Calculated properties

- double perovskite Ba2LuNbO6: r2SCAN minimum Nb–O interatomic distance 2.00 Å, minimum Lu–O interatomic distance 2.20 Å, minimum Ba–O interatomic distance 2.97 Å
- BaSc2(SeO3)4 in P-1: r2SCAN minimum Se–O interatomic distance 1.68 Å, minimum Sc–O interatomic distance 2.07 Å, minimum Ba–O interatomic distance 2.73 Å
- CrB-type YGe: r2SCAN NN Ge–Ge separation 2.69 Å, minimum Y–Ge interatomic distance 2.97 Å
- BeCN2 in I-4m2: r2SCAN minimum C–N interatomic distance 1.22 Å, minimum Be–N interatomic distance 1.75 Å
- Pb4Fe3O8Cl in P4/mmm: r2SCAN+U minimum Fe–O interatomic distance 1.86 Å, minimum Pb–O interatomic distance 2.41 Å, minimum Pb–Cl interatomic distance 3.35 Å
- SnTe in R3m: r2SCAN+rVV10 minimum Sn–Te interatomic distance 3.08 Å
- YOs2Si2 in I4/mmm: r2SCAN minimum Os–Si interatomic distance 2.38 Å, minimum Y–Os interatomic distance 3.18 Å
- NaAsS2 in P21/c: r2SCAN minimum As–S interatomic distance 2.18 Å, minimum Na–S interatomic distance 2.83 Å
- Sc2AsS in R-3m: r2SCAN minimum Sc–S interatomic distance 2.67 Å, minimum Sc–As interatomic distance 2.68 Å
- BaCa6O(AsO4)4 in R-3m: r2SCAN minimum As–O interatomic distance 1.67 Å, minimum Ca–O interatomic distance 2.35 Å, minimum Ba–O interatomic distance 2.82 Å
- Ba3FeN3 in P63/m: r2SCAN minimum Fe–N interatomic distance 1.72 Å, minimum Ba–N interatomic distance 2.83 Å
- CaPdP2O7 in Imma: r2SCAN minimum P–O interatomic distance 1.48 Å, minimum Pd–O interatomic distance 2.03 Å, minimum Ca–O interatomic distance 2.28 Å
- BaNbSbO6 in P-31c: r2SCAN minimum Sb–O interatomic distance 1.99 Å, minimum Nb–O interatomic distance 2.00 Å, minimum Ba–O interatomic distance 2.73 Å
- HfCu2P2 in P-3m1: r2SCAN minimum Cu–P interatomic distance 2.30 Å, minimum Hf–P interatomic distance 2.66 Å
- MgMnTe2 in P-4m2: r2SCAN+rVV10 minimum Mn–Te interatomic distance 2.73 Å, minimum Mg–Te interatomic distance 2.78 Å
- Tb2Cr2C3 in C2/m: r2SCAN minimum Cr–C interatomic distance 1.88 Å, minimum Tb–C interatomic distance 2.48 Å